First-principles data

Ga₃InN₂As₂ (space group No. 156) / GGA-PBEsol / elastic constant C44 26.23 GPa / Poisson's ratio (Hill average) 0.337 / Vickers hardness (empirical estimate) 4.784 GPa / longitudinal speed of sound in a polycrystal 4.668 km/s / transverse speed of sound in a polycrystal 2.313 km/s / elastic Debye temperature 297.2 K
In₂Pd₄Mg₃ (space group No. 164) / PET-MAD-S 1.6 (machine-learned potential) / elastic constant C44 27.29 GPa / Poisson's ratio (Hill average) 0.368 / longitudinal speed of sound in a polycrystal 4.051 km/s / transverse speed of sound in a polycrystal 1.853 km/s / elastic Debye temperature 242.1 K
AlInMgSe₄ (space group No. 82) / PET-MAD-S 1.6 (machine-learned potential) / elastic constant C44 28.12 GPa / Poisson's ratio (Hill average) 0.273 / longitudinal speed of sound in a polycrystal 3.722 km/s / transverse speed of sound in a polycrystal 2.080 km/s / elastic Debye temperature 228.7 K
ZnHfO3 (space group R-3) / PET-MAD-S 1.6 (machine-learned potential) / elastic constant C44 29.09 GPa / Poisson's ratio (Hill average) 0.391 / longitudinal speed of sound in a polycrystal 5.210 km/s / transverse speed of sound in a polycrystal 2.208 km/s / elastic Debye temperature 329.2 K